Q: What does r2SCAN+rVV10 with HSE06 band edges give for fcc aluminum(111) deposited on rhombohedral KLaO₂(0001) (remark: this method failed a lab check: a barrier's change between two metals on one substrate)?
A: The electron barrier is 4.42 eV and the hole barrier is 0.711 eV.

Task: estimate the r2SCAN+rVV10 with HSE06 band edges result for cobalt(0001)/1L-phosphorene (remark: the sheet didn't stay whole; this method failed a lab check: a barrier's change between two contacts, against spectra).
Answer: electron barrier 0.622 eV and hole barrier 0.895 eV

Task: estimate the r2SCAN+rVV10 with HSE06 band edges result for tungsten(100)/1L-WSSe (S side down) (remark: this method failed a lab check: a barrier's change between two contacts, against spectra).
Answer: electron barrier 0.558 eV and hole barrier 1.37 eV

Q: What does r2SCAN+rVV10 with HSE06 band edges give for tungsten disilicide (110)/1L-InSe (remark: the sheet didn't stay whole; this method failed a lab check: a barrier's change between two contacts, against spectra)?
A: The electron barrier is 0.477 eV and the hole barrier is 1.94 eV.

Task: estimate the r2SCAN+rVV10 with HSE06 band edges result for the interface between tantalum(110) and lanthanum oxychloride (001).
Answer: electron barrier 1.39 eV

Task: estimate the r2SCAN+rVV10 with HSE06 band edges result for the interface between copper(111) and lanthanum oxybromide (001).
Answer: electron barrier 1.46 eV

Task: estimate the r2SCAN+rVV10 with HSE06 band edges result for Co(0001) on Li2CO3(001) (zabuyelite structure).
Answer: electron barrier 4.38 eV

Experiment gives CoSi2 on Si a Schottky barrier for electrons of 0.64 eV ((100) face) and a Schottky barrier for holes of 0.42 eV (film, (110) face, epitaxial (110) silicide, tentatively 8-fold interface).
Task: estimate the r2SCAN with HSE06 band edges result for the cobalt disilicide–silicon(001) interface (remark: this method failed a lab check: a barrier's change between two nitrides or other such compounds on Si or Ge).
Answer: electron barrier 0.614 eV and hole barrier 0.505 eV

Task: estimate the r2SCAN+rVV10 with HSE06 band edges result for rhombohedral nickel(II) sulfide (11-20) deposited on rhombohedral RbLuS₂(10-14) (remark: this method failed a lab check: a barrier's change between two metals on one substrate).
Answer: electron barrier 2.44 eV and hole barrier 0.791 eV

Task: estimate the r2SCAN+rVV10 with HSE06 band edges result for I41md TaAs(101) on P31c Ge3N4(10-10) (remark: this method failed a lab check: a barrier's change between two metals on one substrate).
Answer: electron barrier 1.68 eV and hole barrier 2.14 eV

Task: estimate the r2SCAN+rVV10 with HSE06 band edges result for hexagonal magnesium(0001) deposited on orthorhombic magnesium tetraboride (001) (remark: this method failed a lab check: a barrier's change between two metals on one substrate).
Answer: electron barrier 0.795 eV and hole barrier -0.121 eV

Task: estimate the r2SCAN+rVV10 with HSE06 band edges result for cubic Sc₃InN(100) deposited on monoclinic arsenic trisulfide (010) (remark: this method failed a lab check: a barrier's change between two metals on one substrate).
Answer: electron barrier 1.60 eV and hole barrier 1.11 eV

Q: What does r2SCAN with HSE06 band edges give for the tantalum nitride–boron phosphide (110) interface (remark: this method failed a lab check: a barrier's change between two contacts on one III–V crystal; this method failed a lab check: a barrier's change between two nitrides or other such compounds on Si or Ge)?
A: The electron barrier is 1.58 eV and the hole barrier is 0.368 eV.

Q: What does r2SCAN+rVV10 with HSE06 band edges give for CsCl-type TbZn(100) deposited on rhombohedral barium hexafluorotitanate (11-20) (remark: this method failed a lab check: a barrier's change between two metals on one substrate; 4f levels left out)?
A: The electron barrier is 0.397 eV and the hole barrier is 6.24 eV.

Q: What does r2SCAN+rVV10 with HSE06 band edges give for monolayer phosphorene on Sc(0001) (remark: the sheet didn't stay whole; this method failed a lab check: a barrier's change between two contacts, against spectra)?
A: The electron barrier is 0.636 eV and the hole barrier is 0.881 eV.

Task: estimate the r2SCAN+rVV10 with HSE06 band edges result for the interface between copper(111) and calcium oxide (001).
Answer: electron barrier 2.82 eV